compound & symmetry & experimental value & functional & electronic density of states near the Fermi level (within about 0.2 eV) [states/eV per atom] & spin polarisation near the Fermi level [%] & maximum site-projected spin moment [Bohr magnetons] \\
\hline
UAsTe & P4/nmm, tetragonal & UAsTe (UGeTe type, I4/mmm): ordered moment 1.6 μB (for U) & MS0 & 1.089 & 84.18 & 2.391 \\